Simulation summary

Formula, Space group, Case, Theory, Remark, Result
As8Se3, R-3m, "Br substituting for Se (6-fold site), 1 in 12", rVV10, -, density of states N(E) averaged over approximately E_F ± 0.4 eV 0.216 states/eV per atom
La₈SnSb₃Te₄, R-3m, "neutral B at an interstitial site, supercell of 32 atoms", r²SCAN+SOC, -, density of states N(E) averaged over approximately E_F ± 0.4 eV 0.389 states/eV per atom
LiZr₃, I4/mmm, "Hf atom occupying a Li lattice site, 1 out of 8", hybrid DFT (HSE06), -, density of states N(E) averaged over approximately E_F ± 0.4 eV 0.883 states/eV per atom
BaPd₂Cu₃, P6/mmm, "neutral Cu vacancy, supercell of 36 atoms", DFT (PBEsol), -, density of states N(E) averaged over approximately E_F ± 0.4 eV 0.324 states/eV per atom
Co₃PdNi₃, R3, "neutral Pd vacancy, supercell of 28 atoms", SOGGA, -, density of states N(E) averaged over approximately E_F ± 0.4 eV 1.238 states/eV per atom; DOS spin polarization near E_F -66.92 %; M_tot per cell 29.22 Bohr magnetons; highest spin magnetic moment among all atomic sites 1.775 Bohr magnetons
LaN₂, I4/mmm, "neutral N vacancy, supercell of 24 atoms", MS0, -, density of states N(E) averaged over approximately E_F ± 0.4 eV 0.480 states/eV per atom
TiNb3C2N2, I4/mmm, "neutral Nb vacancy (next to 4 C and 2 N), 32-atom cell", DFT (r2SCAN), -, density of states N(E) averaged over approximately E_F ± 0.4 eV 0.328 states/eV per atom
Sc₈Si₃Te₄Se, R-3m, "W atom occupying a Sc lattice site (next to 3 Si and 3 Te), 1 out of 16", hybrid DFT (HSE06), -, density of states N(E) averaged over approximately E_F ± 0.4 eV 0.295 states/eV per atom
Nb₆PtAl, Pm-3, "neutral Nb-on-Al antisite, supercell of 32 atoms", r²SCAN+SOC, -, density of states N(E) averaged over approximately E_F ± 0.4 eV 1.034 states/eV per atom
RhRu₆, C2/m, -, DFT-LDA, -, density of states N(E) averaged over approximately E_F ± 0.4 eV 1.070 states/eV per atom
Y₆PtIn₂, P-62m, -, hybrid DFT (HSE06), -, density of states N(E) averaged over approximately E_F ± 0.4 eV 0.975 states/eV per atom
Fe₂Pt₅Pd₅, C2/m, "neutral Fe-on-Pt antisite (next to 2 Fe, 7 Pd and 3 Pt), supercell of 36 atoms", TM, -, density of states N(E) averaged over approximately E_F ± 0.4 eV 0.908 states/eV per atom; DOS spin polarization near E_F -19.57 %; M_tot per cell 31.57 Bohr magnetons; highest spin magnetic moment among all atomic sites 3.311 Bohr magnetons
ordered BaIn₀.₅Ga₃.₅, P-4m2, "neutral Ga vacancy (site 2 of 5), supercell of 30 atoms", DFT (PBEsol), -, density of states N(E) averaged over approximately E_F ± 0.4 eV 0.298 states/eV per atom
ordered Sn₀.₁Ge₀.₉, I-4m2, -, BLYP, -, density of states N(E) averaged over approximately E_F ± 0.4 eV 0.050 states/eV per atom
spinel Mg₂VO₄, -, -, hybrid DFT (HSE06), -, density of states N(E) averaged over approximately E_F ± 0.4 eV 0.000 states/eV per atom; highest spin magnetic moment among all atomic sites 0.817 Bohr magnetons
TiCoSi, P-62m, "Au atom occupying a Si lattice site (next to 6 Co and 3 Ti), doped with 11.1% gold", DFT (r2SCAN), "doubtful: the average over energy may be far from the value at the Fermi level itself, and can even change the other way", density of states N(E) averaged over approximately E_F ± 0.4 eV 0.667 states/eV per atom
Ag₁₂Ga₃Sn, P4/mmm, "Li atom occupying a Ga lattice site (site 2 of 2), 1 out of 6", DFT (PBEsol), "doubtful: the k-mesh, or the interpolation on it, may be too coarse", density of states N(E) averaged over approximately E_F ± 0.4 eV 0.333 states/eV per atom
RaPtBiO6, P312, -, DFT (r2SCAN), -, density of states N(E) averaged over approximately E_F ± 0.4 eV 0.635 states/eV per atom
YRh₂NiB, P2/m, "Cu atom occupying a Ni lattice site, 1 out of 6", HISS, -, density of states N(E) averaged over approximately E_F ± 0.4 eV 0.199 states/eV per atom
TiIrGe, P-62c, "neutral Ge-on-Ir antisite (10-fold site), 36-atom cell", hybrid DFT (HSE06), -, density of states N(E) averaged over approximately E_F ± 0.4 eV 0.281 states/eV per atom
VNi, Pnma, "Co substituting for Ni (11-fold site), 1 in 16", r²SCAN+rVV10, -, density of states N(E) averaged over approximately E_F ± 0.4 eV 0.941 states/eV per atom
ScHf₅N₆, C2/m, "S atom occupying a N lattice site (site 1 of 2), 1 out of 18", r²SCAN+SOC, -, density of states N(E) averaged over approximately E_F ± 0.4 eV 0.292 states/eV per atom
W₂RuCuAl₄, Pmm2, "neutral Cu-on-Al antisite (next to 8 Al and 4 W), supercell of 32 atoms", DFT (r2SCAN), -, density of states N(E) averaged over approximately E_F ± 0.4 eV 0.557 states/eV per atom
ordered Nb₀.₅Ta₀.₅W, Immm, -, SCAN+rVV10, -, density of states N(E) averaged over approximately E_F ± 0.4 eV 0.710 states/eV per atom